FeTe (#194) by DFT (r2SCAN) => DOS near EF (about ±0.2 eV) 0.852 states/eV per atom, average electron speed at the Fermi level 3.580 10⁵ m/s, spin polarization P close to the Fermi level -42.62 %, maximum local spin moment 2.846 μB [measured: FeTe (P4/nmm): ordered moment = 2.3 μB (for Fe, approximate)]
Ni2MnTaO6 (R3) by AM05 => DOS near EF (about ±0.2 eV) 0.376 states/eV per atom, spin polarization P close to the Fermi level 95.05 %, maximum local spin moment 3.538 μB
L12 AuCu3, sheared by +1.2% between the [001] and [110] axes by optB86b-vdW => DOS near EF (about ±0.2 eV) 0.296 states/eV per atom, average electron speed at the Fermi level 8.626 10⁵ m/s
Sr2IrPtGa4 (Amm2) by DFT (r2SCAN) => DOS near EF (about ±0.2 eV) 0.414 states/eV per atom